Simulation summary

Within r2SCAN with HSE06 band edges, Nb_Ga in GaNbO4 (C2/m) (remark: further charges may be stable) is found to have a number of singly occupied orbitals in the -2 charge state of 2.

V_Sc in monoclinic Sr2ScSbO6 was studied in r2SCAN with HSE06 band edges, where its number of singly occupied orbitals in the +2 charge state equals 1, its number of singly occupied orbitals in the 0 charge state equals 1 and its number of singly occupied orbitals in the -1 charge state equals 0.00.

Within r2SCAN with HSE06 band edges, interstitial Fe in B-Ta2O5 (C2/c) (remark: further charges may be stable) is found to have a number of singly occupied orbitals in the +3 charge state of 5, a number of singly occupied orbitals in the +2 charge state of 4, a number of singly occupied orbitals in the +1 charge state of 3 and a number of singly occupied orbitals in the 0 charge state of 2.

Within r2SCAN with HSE06 band edges, O_i in KTlO2 (R-3m) is found to have a number of singly occupied orbitals in the +2 charge state of 2.

Within r2SCAN with HSE06 band edges, V_Sn in Sr4Hf3SnO12 (P-1) is found to have a number of singly occupied orbitals in the +4 charge state of 2.

Within r2SCAN with HSE06 band edges, N_Al in YAl3N4 (Cm) (Wyckoff position 2a (0.75, 0, 0.41)) is found to have a number of singly occupied orbitals in the +2 charge state of 0.00.

Within r2SCAN with HSE06 band edges, V_Ge in rutile GeO2 (P42/mnm) is found to have a number of singly occupied orbitals in the +1 charge state of 1, a number of singly occupied orbitals in the 0 charge state of 0.00, a number of singly occupied orbitals in the -2 charge state of 2, a number of singly occupied orbitals in the -3 charge state of 1 and a number of singly occupied orbitals in the -4 charge state of 0.00.

Within r2SCAN with HSE06 band edges, V_As in Ba3(AsO4)2 (R-3m) is found to have a number of singly occupied orbitals in the -4 charge state of 1.

Within r2SCAN with HSE06 band edges, Mg_i in beta-MgMoO4 (remark: further charges may be stable) is found to have a number of singly occupied orbitals in the 0 charge state of 2.

V_Al in BaAl(BO3)F2 (P-62c) was studied in r2SCAN with HSE06 band edges, where its number of singly occupied orbitals in the +3 charge state equals 2.

V_Zr in Sr2Zr3O8 (C2/m) (4h position, fractional coordinates 0, 0.26, 0.5) was studied in r2SCAN with HSE06 band edges, where its number of singly occupied orbitals in the +4 charge state equals 2.

Within r2SCAN with HSE06 band edges, O_i in Zr3SiO8 (I-42m) is found to have a number of singly occupied orbitals in the +2 charge state of 2.